Computed values

## Ag$_{3}$FeAs$_{2}$O$_{8}$ in C2/m, #12
r2SCAN+U results
elastic stiffness C46: 28.9 GPa

## Ag$_{7}$Sb in Fm$\bar{3}$m, #225
DFT-r2SCAN results
elastic stiffness C11: 108 GPa
elastic stiffness C12: 84.7 GPa
elastic stiffness C44: 36.7 GPa